Simulation summary

DFT (PBE) gives V6AlSiC4 (space group P-6m2) a density of states within about 0.4 eV of the Fermi level of 0.556 states/eV per atom.
PET-OMat-S (machine-learned potential) gives B2 AuCd (space group Pm-3m, cubic) a shear modulus (Hill average) of 11.10 GPa, a Young's modulus (Hill average) of 31.95 GPa, an elastic constant C11 of 88.17 GPa, an elastic constant C12 of 86.45 GPa, an elastic constant C44 of 32.98 GPa and a Poisson's ratio (Hill average) of 0.439. When it is measured, the C11 is 90.3 GPa (bcc, ordered, single crystal), the C12 is 82.9 GPa (bcc, single crystal, ordered) and the C44 is 43.9 GPa (bcc, ordered, single crystal).
PET-OMat-S (machine-learned potential) gives the Ir-Co-Ni-Al compound IrCoNiAl<sub>3</sub> (space group P3m1, trigonal) a volume of 12.6 Å³ per atom.
WC gives B1 BaSe a shear modulus (Hill average) of 23.12 GPa, a Young's modulus (Hill average) of 58.22 GPa, an elastic constant C11 of 94.66 GPa, an elastic constant C12 of 13.05 GPa and an elastic constant C44 of 15.50 GPa.